First-principles data

Task: estimate the r²SCAN result for HfIrAl (Pnma).
Answer: ρ 12.93 g cm⁻³, formation energy ΔE_cp relative to the most competing phases -62 meV per atom, cohesive energy per atom 6.71 eV atom⁻¹ and DOS at the Fermi level 0.43 per eV per atom

Task: estimate the GGA-PBEsol result for L12 TiCo3.
Answer: ρ 8.50 g cm⁻³ and DOS at the Fermi level 1.28 per eV per atom

Task: estimate the DD-r²SCANH with spin-orbit coupling result for rhombohedral lutetium tribromide (R-3).
Answer: DD-r²SCANH direct–fundamental gap difference E_g,dir − E_g 0.30 eV

Task: estimate the r²SCAN result for IrAu4Zn5 (P4/mmm).
Answer: formation energy from the elements -0.23 eV atom⁻¹